| formula | symmetry | functional | remark | result |
|---|---|---|---|---|
| Ga4NPAs2 | No. 5 | DFT (PBEsol) | - | energy relative to the P-4m2 order -3.717 meV/atom |
| Rb3SeO4F | No. 140 | vdW-DF2 | doubtful: it includes the strain energy of another functional's geometry | energy of formation -1.84 eV per atom |